{"formula": "Mn₂Pd", "sg": "No. 65", "xc": "r2SCAN", "formation energy [eV/atom]": -0.3}